At the DFT-PBE level, AgYO2 (silver yttrium oxide) in R-3m shows a ρ of 6.495 g/cm3, a mean nearest-neighbor separation of 2.375 Å, a unit-cell edge length a of 3.483 Å, a cell parameter along the c axis of 16.70 Å and an average distance from the Ag site to its 6 nearest neighbors of 2.622 Å.